Simulation summary

At the RPBE + transition-state theory with r²SCAN vibrations level, RhSi (rhodium silicide) [P2_13] (ideal stoichiometry) (remark: the same calculation in r2SCAN missed its lab check on diffusion in compounds; a lower path may exist) shows an E_a of the net-transport (non-tracer) diffusivity of Si at 300 °C of 1.70 eV, a lg D of Si at 100 °C, mass-transport diffusivity rather than tracer diffusivity, D in cm² s⁻¹ of -23.8, a lg D of Si at 300 °C, mass-transport diffusivity rather than tracer diffusivity, D in cm² s⁻¹ of -15.8 and a lg D of Si at 400 °C, mass-transport diffusivity rather than tracer diffusivity, D in cm² s⁻¹ of -13.6.
According to PBEsol + transition-state theory with r²SCAN vibrations, Zr2Si [I4/mcm] (0.2 at.% excess Zr) (remark: the same calculation in r2SCAN missed its lab check on diffusion in compounds; a lower path may exist) has a diffusion activation energy Q of Si in the c direction at 300 °C (net atomic transport, not tracer) of 2.03 eV, a log₁₀ of the c-axis Si diffusivity for net mass transport (not the tracer diffusivity) in cm²/s at 100 °C of -31.1, a log₁₀ of the c-axis Si diffusivity for net mass transport (not the tracer diffusivity) in cm²/s at 300 °C of -21.4 and a log₁₀ of the c-axis Si diffusivity for net mass transport (not the tracer diffusivity) in cm²/s at 400 °C of -18.8.
At the RPBE + transition-state theory with r²SCAN vibrations level, TiSi (titanium monosilicide) [Pnma] (Ti-rich by 0.2 at.%) (remark: the same calculation in r2SCAN missed its lab check on diffusion in compounds; leaves out a mechanism that could be faster; a lower path may exist) shows a local Arrhenius slope at 300 °C, as an activation energy, of the net-transport (not tracer) diffusivity of Si in the a direction of 2.74 eV, a lg D of Si parallel to a at 100 °C, mass-transport diffusivity rather than tracer diffusivity, D in cm² s⁻¹ of -40.0, a lg D of Si parallel to a at 300 °C, mass-transport diffusivity rather than tracer diffusivity, D in cm² s⁻¹ of -27.0 and a lg D of Si parallel to a at 400 °C, mass-transport diffusivity rather than tracer diffusivity, D in cm² s⁻¹ of -23.4.
At the r²SCAN + transition-state theory with r²SCAN vibrations level, CaSi2 (calcium disilicide) [R-3m] (ideal stoichiometry) (remark: this method missed its lab check on diffusion in compounds; a lower path may exist) shows a diffusion activation energy Q of Si in the c direction at 300 °C (net atomic transport, not tracer) of 5.21 eV, a log₁₀ of the c-axis Si diffusivity for net mass transport (not the tracer diffusivity) in cm²/s at 100 °C of -67.8, a log₁₀ of the c-axis Si diffusivity for net mass transport (not the tracer diffusivity) in cm²/s at 300 °C of -43.2, a log₁₀ of the c-axis Si diffusivity for net mass transport (not the tracer diffusivity) in cm²/s at 400 °C of -36.4, a D_0 of Si for net transport (not tracer), ∥ c of 400 cm²/s and a c-axis diffusion activation volume of Si for net transport, not tracer diffusion of 2.61 atomic volumes.
At the RPBE + transition-state theory with r²SCAN vibrations level, TiSi2 (titanium disilicide) [Fddd] (0.2 at% Ti above stoichiometry, a = short axis, b = intermediate axis, c = long axis) (remark: the same calculation in r2SCAN missed its lab check on diffusion in compounds; leaves out a mechanism that could be faster; a lower path may exist) shows an activation energy for net-transport (not tracer) diffusion of Si along the b axis at 300 °C of 1.97 eV, a base-10 logarithm of the net-transport diffusion coefficient of silicon along [010], as distinct from its tracer value, in cm²/s at 100 °C of -28.2, a base-10 logarithm of the net-transport diffusion coefficient of silicon along [010], as distinct from its tracer value, in cm²/s at 300 °C of -18.9 and a base-10 logarithm of the net-transport diffusion coefficient of silicon along [010], as distinct from its tracer value, in cm²/s at 400 °C of -16.3.
According to r²SCAN + transition-state theory with r²SCAN vibrations, Hf2Si [I4/mcm] (0.2 at.% excess Hf) (remark: this method missed its lab check on diffusion in compounds; a lower path may exist) has a diffusion activation energy Q of Si in the c direction at 300 °C (net atomic transport, not tracer) of 2.08 eV, a log₁₀ of the c-axis Si diffusivity for net mass transport (not the tracer diffusivity) in cm²/s at 100 °C of -30.7, a log₁₀ of the c-axis Si diffusivity for net mass transport (not the tracer diffusivity) in cm²/s at 300 °C of -20.9, a log₁₀ of the c-axis Si diffusivity for net mass transport (not the tracer diffusivity) in cm²/s at 400 °C of -18.1, a D_0 of Si for net transport (not tracer), ∥ c of 0.003 cm²/s and a c-axis diffusion activation volume of Si for net transport, not tracer diffusion of 0.48 atomic volumes.
At the RPBE + transition-state theory with r²SCAN vibrations level, Pd2Si (palladium silicide) [P-62m] (Pd-rich by 0.2 at.%) (remark: the same calculation in r2SCAN missed its lab check on diffusion in compounds; the crystal distorts easily, so it may depend on the cell; a lower path may exist) shows a diffusion activation energy Q of Si in the c direction at 300 °C (net atomic transport, not tracer) of 0.38 eV.
At the r²SCAN + transition-state theory with r²SCAN vibrations level, CaSi (calcium monosilicide) [Cmcm] (ideal stoichiometry) (remark: this method missed its lab check on diffusion in compounds; a lower path may exist; uses lower magnetic states in which it wasn't relaxed) shows a local Arrhenius slope at 300 °C, as an activation energy, of the net-transport (not tracer) diffusivity of Si in the a direction of 3.17 eV, a lg D of Si parallel to a at 100 °C, mass-transport diffusivity rather than tracer diffusivity, D in cm² s⁻¹ of -43.1, a lg D of Si parallel to a at 300 °C, mass-transport diffusivity rather than tracer diffusivity, D in cm² s⁻¹ of -28.1, a lg D of Si parallel to a at 400 °C, mass-transport diffusivity rather than tracer diffusivity, D in cm² s⁻¹ of -24.0, an Arrhenius prefactor of the a-axis net-transport (non-tracer) diffusivity of Si of 0.5 cm²/s and an activation volume for net-transport (non-tracer) diffusion of Si along the a axis of 0.15 atomic volumes.